We ran r2SCAN+SOC on a Te atom occupying a Se lattice site (site 1 of 3) in Cu$_{3}$SbSe$_{4}$ (Pmn2$_{1}$, orthorhombic) (1/16 substitution) and found that its average DOS within approximately ±0.4 eV of the Fermi level is 0.349 states/eV per atom.
When BiZr$_{6}$Sb (Pm-3, cubic) is calculated with MVS, the average DOS within approximately ±0.4 eV of the Fermi level is 1.238 states/eV per atom.
We ran PBEsol on SnGaMg$_{14}$ (Amm2, orthorhombic) and found that its average DOS within approximately ±0.4 eV of the Fermi level is 0.387 states/eV per atom.
When an In atom occupying a Co lattice site in CsCl-type cobalt monosilicide (3.12% In-doped) is calculated with r2SCAN, the average DOS within approximately ±0.4 eV of the Fermi level is 0.534 states/eV per atom, the spin polarization ratio near the Fermi energy is -58.07 %, the cell spin magnetic moment is 25.32 μ_B and the largest on-site spin moment is 0.949 μ_B.
We ran HISS on CuNi$_{3}$Y$_{2}$ (P6$_{3}$/mmc, hexagonal) and found that its average DOS within approximately ±0.4 eV of the Fermi level is 0.364 states/eV per atom.
When a neutral vacant Hf site in GaCuHfSc (F-43m, cubic) (32-atom simulation cell) is calculated with r2SCAN+D3(BJ)-ATM, the average DOS within approximately ±0.4 eV of the Fermi level is 0.620 states/eV per atom, the spin polarization ratio near the Fermi energy is 6.45 %, the cell spin magnetic moment is 4.893 μ_B and the largest on-site spin moment is 0.341 μ_B.
When ZnZr$_{2}$Si (C2, monoclinic) is calculated with SOGGA, the average DOS within approximately ±0.4 eV of the Fermi level is 0.664 states/eV per atom.
When a neutral Mg-on-Sn antisite in MgYSn2 (I4/mmm) (36-atom cell) is calculated with PBEsol, the average DOS within approximately ±0.4 eV of the Fermi level is 0.494 states/eV per atom.
We ran r2SCAN+D3(BJ) on a Sc atom occupying a Ta lattice site (next to 3 S and 3 Se) in ordered TaMoS$_{2.5}$Se$_{1.5}$ (P3m1, trigonal) (1/6 substitution) and found that its average DOS within approximately ±0.4 eV of the Fermi level is 0.307 states/eV per atom.
We ran PBEsol on SnZrAg$_{6}$Se$_{8}$ (Amm2, orthorhombic) and found that its average DOS within approximately ±0.4 eV of the Fermi level is 0.581 states/eV per atom and its Ag$_{3}$SnSe$_{4}$–Ag$_{3}$ZrSe$_{4}$ mixing energy (I-42m endmembers as reference) is 4.338 meV/atom.
When a Co atom occupying a vanadium lattice site in L12 Rh$_{3}$V (1/8 substitution) is calculated with r2SCAN, the average DOS within approximately ±0.4 eV of the Fermi level is 0.746 states/eV per atom, the spin polarization ratio near the Fermi energy is -0.67 %, the cell spin magnetic moment is 3.981 μ_B and the largest on-site spin moment is 2.348 μ_B.
We ran AM05 on Pb substituting for Ge (site 3 of 3) in Y2Pt3AlGe4 (P-4m2) (1 in 16) and found that its average DOS within approximately ±0.4 eV of the Fermi level is 0.306 states/eV per atom.
We ran N12 on neutral Au on the Pd site (site 4 of 5) in BiAuPd$_{14}$ (P4/mmm, tetragonal) (32-atom simulation cell) and found that its average DOS within approximately ±0.4 eV of the Fermi level is 1.345 states/eV per atom.
We ran r2SCAN on Co$_{2}$FeCr (C2/m, monoclinic) and found that its average DOS within approximately ±0.4 eV of the Fermi level is 1.190 states/eV per atom.
We ran r2SCAN on orthorhombic VCaO$_{3}$ (Pnma, orthorhombic) and found that its average DOS within approximately ±0.4 eV of the Fermi level is 0.403 states/eV per atom.
When an As atom occupying a Si lattice site in Fe$_{2}$Si (diiron silicide) (P-3m1, trigonal) (1/12 substitution) is calculated with BEEF-vdW, the average DOS within approximately ±0.4 eV of the Fermi level is 0.629 states/eV per atom, the spin polarization ratio near the Fermi energy is 26.51 %, the cell spin magnetic moment is 25.14 μ_B and the largest on-site spin moment is 2.592 μ_B.
When a Nb atom occupying a Mo lattice site in D019 Ir$_{3}$Mo (16.7% Nb-doped) is calculated with HSE06, the average DOS within approximately ±0.4 eV of the Fermi level is 0.446 states/eV per atom.
We ran HSE06 on a Si atom occupying an Al lattice site in AlGa$_{2}$Sr (Pnma, orthorhombic) (1/8 substitution) and found that its average DOS within approximately ±0.4 eV of the Fermi level is 0.223 states/eV per atom.
We ran HSE06 on a C atom occupying a N lattice site (next to 3 Hf and 3 Zr) in ordered Hf$_{0.375}$Zr$_{0.625}$N (R-3m, rhombohedral) (1/16 substitution) and found that its average DOS within approximately ±0.4 eV of the Fermi level is 0.263 states/eV per atom.
When PtSn$_{2}$TaSe$_{8}$ (Pm, monoclinic) is calculated with r2SCAN+D3(BJ), the average DOS within approximately ±0.4 eV of the Fermi level is 0.217 states/eV per atom.
When a neutral Al vacancy (next to 6 Al, 4 Co and 4 Ru) in Ru2Co3NiAl6 (Pmmm) (24-atom cell) is calculated with HISS, the average DOS within approximately ±0.4 eV of the Fermi level is 0.283 states/eV per atom.
We ran PBEsol on Fe7PtNi6 (P4/mmm) and found that its average DOS within approximately ±0.4 eV of the Fermi level is 0.810 states/eV per atom, its spin polarization ratio near the Fermi energy is -34.45 % and its largest on-site spin moment is 2.650 μ_B.
When a P atom occupying a S lattice site (4-fold site) in hexagonal copper(II) sulphide (5.56% P-doped) is calculated with HSE12s, the average DOS within approximately ±0.4 eV of the Fermi level is 0.237 states/eV per atom.
When CoFe$_{4}$ (P-3m1, trigonal) is calculated with r2SCAN+rVV10, the average DOS within approximately ±0.4 eV of the Fermi level is 1.421 states/eV per atom.
When a neutral vacant Mo site in MoHfSi$_{4}$ (P4/mmm, tetragonal) (24-atom simulation cell) is calculated with BEEF-vdW, the average DOS within approximately ±0.4 eV of the Fermi level is 0.390 states/eV per atom.
We ran r2SCAN on a Zn atom occupying a Cu lattice site (site 2 of 2) in NiCu$_{4}$Si$_{2}$S$_{7}$ (P1, triclinic) (1/8 substitution) and found that its average DOS within approximately ±0.4 eV of the Fermi level is 0.168 states/eV per atom, its spin polarization ratio near the Fermi energy is -59.46 %, its cell spin magnetic moment is 3 μ_B and its largest on-site spin moment is 1.139 μ_B.
We ran HSE06 on PdPt$_{7}$Ge$_{2}$Si$_{6}$ (Pm, monoclinic) and found that its average DOS within approximately ±0.4 eV of the Fermi level is 0.210 states/eV per atom.
We ran HSE06 on a Ca atom occupying a Nb lattice site in AlNb$_{2}$C MAX phase (P6$_{3}$/mmc, hexagonal) (6.25% Ca-doped) and found that its average DOS within approximately ±0.4 eV of the Fermi level is 0.282 states/eV per atom.
We ran optB88-vdW on a neutral vacant Si site (next to 2 Ge and 2 Si) in Ge$_{2}$SiC (Pm, monoclinic) (24-atom simulation cell) and found that its average DOS within approximately ±0.4 eV of the Fermi level is 0.137 states/eV per atom.
When Y3Zr2N4 (P-3m1) is calculated with MS-PBEl, the average DOS within approximately ±0.4 eV of the Fermi level is 0.374 states/eV per atom.
We ran r2SCAN+rVV10 on ordered PtSe$_{1.5}$Te$_{0.5}$ (C2/m, monoclinic) and found that its average DOS within approximately ±0.4 eV of the Fermi level is 0.281 states/eV per atom.
We ran LDA on ReMoS$_{3}$Te (Pm, monoclinic) and found that its average DOS within approximately ±0.4 eV of the Fermi level is 0.442 states/eV per atom.